{"formula": "body-centered cubic Au", "case": "neutral point defect V_Au, 32-atom cell", "xc": "DFT-PBE", "DOS within ~0.4 eV of EF [states/eV per atom]": 0.287}
{"formula": "Pd3Cu", "sg": "I4/mmm, tetragonal", "case": "neutral point defect Pd_Cu, 32-atom cell", "xc": "DFT-PBEsol", "remark": "doubtful", "DOS within ~0.4 eV of EF [states/eV per atom]": 1.120}
{"formula": "ZrTi3Si3Ge", "sg": "Pm, monoclinic", "case": "under +2.4% of biaxial strain in the (001) plane (on the ordered crystal's own axes)", "xc": "DFT (LDA)", "DOS within ~0.4 eV of EF [states/eV per atom]": 0.440}
{"formula": "B2 FeCo", "xc": "revPBE", "remark": "doubtful", "DOS within ~0.4 eV of EF [states/eV per atom]": 0.637, "DOS spin polarization near EF [%]": -52.93}
{"formula": "AuCuSn2", "sg": "R3, rhombohedral", "case": "point defect Ag_Au (site 1 of 3), 1 in 6", "xc": "r2SCAN+rVV10", "DOS within ~0.4 eV of EF [states/eV per atom]": 0.319}
{"formula": "AuMn", "sg": "Pm-3m, cubic", "xc": "DFT-PBEsol", "DOS within ~0.4 eV of EF [states/eV per atom]": 0.592, "maximum spin magnetic moment on a single atom [μB]": 3.753, "expt.": "AuMn (phase not stated): ordered moment = 4.6 μB (for Mn, neutron diffraction)"}
{"formula": "LiCu3", "sg": "Fmmm", "case": "neutral Cu vacancy (site 2 of 2), under -0.5% of biaxial strain in the (110) plane, 32-atom cell", "xc": "DFT-PBE", "DOS within ~0.4 eV of EF [states/eV per atom]": 0.323}
{"formula": "SbVTe4", "case": "sheet", "xc": "DFT-PBEsol", "DOS within ~0.4 eV of EF [states/eV per atom]": 0.554, "DOS spin polarization near EF [%]": 30.62, "maximum spin magnetic moment on a single atom [μB]": 1.192}